{"compound": "aqueous-phase scission of the silicon–oxygen bond in Si(OH)F₂-OSiH₃ (a molecular model for SiO₂) by the F⁻ ion", "system": "2 extra explicit H2O, [etchant] = 1 M, associative pathway", "method": "PBE0-D3(BJ)/SMD//B3LYP-D4", "remark": "this method missed its lab check", "ΔG‡(25 °C, largest rise from reactants or any earlier minimum) [kJ mol⁻¹]": 72.0, "log10 of the pseudo-first-order Eyring rate constant per bond in s⁻¹ at 25 °C and 1 mol/L etchant": 0.2}
{"compound": "gas-phase dissociative ionization e⁻ + Sc(MeCp)2 → Sc(MeCp)⁺ + MeCp + 2 e⁻", "method": "r²SCAN-D4//ωB97X-D3(BJ)", "remark": "not checked against measurements", "0 K thermochemical threshold energy [eV]": 9.65}
{"compound": "AlN (aluminum nitride)", "space_group": "#216", "system": "Y on Al's site at the intrinsic stacking fault on (111), defect charge of 0", "method": "PBEsol on rescaled r²SCAN geometries (VASP)", "remark": "not checked against measurements", "segregation energy at the site closest to the fault plane (negative = bound) [eV]": -0.053, "E_seg at the most stable site near the fault, negative for binding [eV]": -0.129}
{"compound": "the reaction SiH3N(C(CH3)(NCH(CH3)2))(CH(CH3)2)* → iPr-amd* + SiH3* on Co(0001)", "system": "iPr-amd: N,N'-diisopropylacetamidinate", "method": "rev-vdW-DF2", "remark": "not checked against measurements", "reaction energy for separately adsorbed reactants and products [eV]": -2.25}
{"compound": "monoclinic HfO₂(1̄11) fluorinated to 18.3 F atoms/nm²", "system": "O atom (bonded to H and C, and to Hf of the surface; donating an H bond to F) of intact adsorbed iPrOH, adsorbed at a surface density of 0.76 × 10¹⁴ per cm²", "method": "r²SCAN ΔSCF on r²SCAN+rVV10 geometries", "remark": "not checked against measurements; the surface is metastable, as it has a lower form; a bond of the surface opens", "core-level O 1s binding-energy shift (relative to O bonded to H and C in gaseous iPrOH) [eV]": 1.06, "initial-state part of the O 1s shift (relative to O bonded to H and C in gaseous iPrOH) [eV]": 2.90, "final-state (screening) part of the O 1s shift (relative to O bonded to H and C in gaseous iPrOH) [eV]": -1.84}
{"compound": "perovskite SrHfO₃ with 1 Sr replaced by Mg in a supercell of 8 formula units", "system": "stress-free, space group Pm, pseudocubic axes a ≤ b ≤ c", "method": "DFT (LDA)", "remark": "not checked against measurements", "lattice parameter a [angstrom]": 4.022, "unit cell parameter b [angstrom]": 4.025, "lattice constant c [angstrom]": 4.026, "volume per formula unit [Å3]": 65.15, "average bond angle at the anions bridging octahedra [degrees]": 153.5, "maximum absolute deviation of the lattice angles α, β, γ from 90° [degrees]": 0.9}
{"compound": "reaction Ti(cyclo[CCHCHCHCH])(Cp)* → Ti(Cp)* + cyclo[CCHCHCHCH]* on Si-terminated TiSi(210) (axes b < c < a)", "method": "rev-vdW-DF2", "remark": "this method missed its lab check", "transition-state energy relative to the adsorbed reactant [eV]": 0.40}
{"compound": "BO* on Si-terminated NbSi₂(101̄2)", "method": "r²SCAN+rVV10//rev-vdW-DF2", "remark": "the same calculation in rev-vdW-DF2 missed its lab check", "energy of formation from BH₃(g), H₂O(g) and H₂(g) [eV]": -1.89}
{"compound": "a-Si₃N₄ with 4.3 NH₂/nm² and 4.3 NH/nm²", "system": "reaction [C2H3O2]* + Mo(MeCp)(CO)2(NO) → [C2H3O2]Mo(MeCp)(CO)(NO)* + CO (Mo(MeCp)(CO)2(NO) = dicarbonyl(methylcyclopentadienyl)(nitrosyl)molybdenum) at a full inhibitor layer of acetic acid (bound by AcOH + NH2* → C2H3O2* + NH3; 4.3 per nm²), less one molecule per cell,, 1.16 nm² slab cell, gas phase at 10 Pa", "method": "transition-state theory on r²SCAN+rVV10", "remark": "not checked against measurements; its edge-sharing tetrahedra may be unusually reactive; one patch of a glass that a learned potential made; the slab has a lower form; with estimated vibrations", "log10 of the net rate per site in s⁻¹ at 150 °C, ignoring competing reactions": -11.3, "log10 of the net rate per site in s⁻¹ at 250 °C, ignoring competing reactions": -9.3, "log10 of the net rate per site in s⁻¹ at 350 °C, ignoring competing reactions": -8.0}
{"compound": "Ru", "space_group": "Fm-3m", "system": "Y on Ru's site at the intrinsic stacking fault on (111)", "method": "PBEsol on rescaled r²SCAN geometries (VASP)", "remark": "not checked against measurements", "segregation energy at the site closest to the fault plane (negative = bound) [eV]": 0.800, "E_seg at the most stable site near the fault, negative for binding [eV]": -0.119}
{"compound": "gaseous SiMe2⁻", "system": "doublet, anion of: dimethylsilicon", "method": "ωB97X-D3(BJ)", "ZPE [eV]": 1.930}
{"compound": "CH3CHCHC(CH3)O adsorbed on Al/Sc-terminated Al3Sc(111)", "method": "detailed balance with unit sticking on optB88-vdW//rev-vdW-DF2", "remark": "the same calculation in rev-vdW-DF2 missed its lab check on binding energies", "desorption rate constant at 200 °C, log10(k/s⁻¹)": -5.1, "desorption rate constant at 300 °C, log10(k/s⁻¹)": -0.9, "desorption rate constant at 400 °C, log10(k/s⁻¹)": 2.0}
{"compound": "bare W(110)", "system": "tetrakis(dimethylamido)hafnium adsorbed on a full inhibitor layer of diethyl sulfide (bound by Et2S → C2H5S* + C2H5*; 2.7 per nm²), less one molecule per cell,, 1.48 nm² cell, gas at 10 Pa", "method": "transition-state theory on rev-vdW-DF2//r²SCAN+rVV10", "remark": "not checked against measurements; with estimated vibrations", "common logarithm of the fraction of sites occupied by the intact molecule at equilibrium at 250 °C, disregarding reactions": -8.4}
{"compound": "C adsorbed on Si-terminated NiSi₂(111)", "system": "C areal density 2.0 nm⁻², minimum-energy site", "method": "rev-vdW-DF2", "lowest of the three vibrational frequencies of C (host atoms fixed) [cm-1]": 498, "median of the three carbon vibration frequencies in the rigid-lattice approximation [cm-1]": 508, "highest of the three vibrational frequencies of C (host atoms fixed) [cm-1]": 511}
{"compound": "gas-phase dissociation Ru(PhEt)(dmbd) → Ru(PhEt) + dmbd", "system": "PhEt: ethylbenzene, dmbd: 2,3-dimethylbutadiene", "method": "B2GP-PLYP-D3(BJ)//ωB97X-D3(BJ)", "remark": "not checked against measurements", "bond dissociation energy at 0 K [eV]": 4.15}
{"compound": "hydroxyl-terminated α-Al₂O₃(0001) (15.3 μ-OH/nm²)", "system": "band of the bend of CH bonded to two C and Hf (mixed with the bend of OH bonded to two Al; the 6th highest in wavenumber of 8 such; one mode per cell) at the reacting site after the step O-H* + Hf(MeCp)2Me(OMe) → O-Hf(MeCp)2(OMe)* + CH4, 1.4 nm² surface cell", "method": "DFT-PBEsol", "remark": "not checked against measurements; the product may have lower forms; rough, from few k-points", "IR band intensity per simulation cell (sum over both field directions parallel to the surface) [km/mol]": 53}